1. AgMnF6 (P-1): r2SCAN+U mean Bader charge (Ag) 1.37 e, mean Bader charge (Mn) 2.27 e, mean Bader charge (F) -0.61 e
2. BaCa2Mg (I4/mmm): DFT-r2SCAN mean Bader charge (Ba) 0.76 e, mean Bader charge (Ca) 0.30 e, mean Bader charge (Mg) -1.36 e
3. ZrRhAu (I4mm): DFT-r2SCAN mean Bader charge (Zr) 1.75 e, mean Bader charge (Rh) -0.84 e, mean Bader charge (Au) -0.91 e
4. Ag3Ni3PtO8 (C2/m): r2SCAN+U mean Bader charge (Ag) 0.61 e, mean Bader charge (Ni) 1.42 e, mean Bader charge (Pt) 1.68 e, mean Bader charge (O) -0.97 e